Calculated properties

1. BaSr2O3 (space group Cmcm): r2SCAN+D3(BJ) total (electronic + ionic) dielectric constant 15.9
2. Tl₂GeClBr₃ (space group Immm, orthorhombic): AM05 reciprocal of the direction-averaged inverse hole effective mass 0.141 m_e